Calculated properties

Task: estimate the r²SCAN+rVV10 result for amorphous Si oxynitride with 35% N (remark: a learned potential made the glass; this method failed its lab check; its conductivities tend to be low).
Answer: Allen-Feldman thermal conductivity at 300 K 1.03 W/(m K) and thermal diffusivity at 300 K 0.560 mm²/s

Task: estimate the r²SCAN+rVV10 result for Si0.278C0.722:H glass (21 at.% H, 2.175 g/cc) (remark: a learned potential made the glass; this method failed its lab check; its conductivities tend to be low).
Answer: Allen-Feldman thermal conductivity at 300 K 0.854 W/(m K) and thermal diffusivity at 300 K 0.464 mm²/s

Q: What does r²SCAN+rVV10 give for TaNbTiGaOx glass (Ta:Nb:Ti:Ga = 33:30:25:12) (remark: a learned potential made the glass; this method failed its lab check; its conductivities tend to be low)?
A: The Allen-Feldman thermal conductivity at 300 K is 0.739 W/(m K) and the thermal diffusivity at 300 K is 0.334 mm²/s.

Task: estimate the r²SCAN+rVV10 result for Ge–As–Se glass (7 at.% Ge, 31 at.% As and 62 at.% Se) (remark: a learned potential made the glass; this method failed its lab check; its conductivities tend to be low).
Answer: Allen-Feldman thermal conductivity at 300 K 0.144 W/(m K) and thermal diffusivity at 300 K 0.110 mm²/s

Task: estimate the r²SCAN+rVV10 result for amorphous Si75Al25 oxynitride with 51% N (remark: a learned potential made the glass; this method failed its lab check; its conductivities tend to be low).
Answer: Allen-Feldman thermal conductivity at 300 K 1.22 W/(m K) and thermal diffusivity at 300 K 0.593 mm²/s

Q: What does r²SCAN+rVV10 give for Si0.355C0.645:H glass (38 at.% H, 1.772 g/cc) (remark: a learned potential made the glass; this method failed its lab check; its conductivities tend to be low)?
A: The Allen-Feldman thermal conductivity at 300 K is 0.590 W/(m K) and the thermal diffusivity at 300 K is 0.357 mm²/s.

Task: estimate the r²SCAN+rVV10 result for Ge–Te–S glass (40 at.% Ge, 53 at.% Te and 7 at.% S) (remark: a learned potential made the glass; this method failed its lab check; its conductivities tend to be low).
Answer: Allen-Feldman thermal conductivity at 300 K 0.153 W/(m K) and thermal diffusivity at 300 K 0.120 mm²/s

Task: estimate the r²SCAN+rVV10 result for TaZrSiBaOx glass (Ta:Zr:Si:Ba = 62:27:6:5) (remark: a learned potential made the glass; this method failed its lab check; its conductivities tend to be low).
Answer: Allen-Feldman thermal conductivity at 300 K 0.679 W/(m K) and thermal diffusivity at 300 K 0.309 mm²/s

Q: What does r²SCAN+rVV10 give for Ge–Si–Sb–S glass (28 at.% Ge, 6 at.% Si, 29 at.% Sb and 37 at.% S) (remark: a learned potential made the glass; this method failed its lab check; its conductivities tend to be low)?
A: The Allen-Feldman thermal conductivity at 300 K is 0.170 W/(m K) and the thermal diffusivity at 300 K is 0.121 mm²/s.

Q: What does r²SCAN+rVV10 give for GeBiOx glass (Ge:Bi = 79:21) (remark: a learned potential made the glass; this method failed its lab check; its conductivities tend to be low)?
A: The Allen-Feldman thermal conductivity at 300 K is 0.493 W/(m K) and the thermal diffusivity at 300 K is 0.253 mm²/s.

Q: What does r²SCAN+rVV10 give for ZrHfLaOx glass (Zr:Hf:La = 36:35:29) (remark: a learned potential made the glass; this method failed its lab check; its conductivities tend to be low)?
A: The Allen-Feldman thermal conductivity at 300 K is 0.809 W/(m K) and the thermal diffusivity at 300 K is 0.346 mm²/s.

Q: What does r²SCAN+rVV10 give for amorphous Ge32Sb16Se31Te21 (remark: a learned potential made the glass; this method failed its lab check; its conductivities tend to be low)?
A: The Allen-Feldman thermal conductivity at 300 K is 0.170 W/(m K) and the thermal diffusivity at 300 K is 0.127 mm²/s.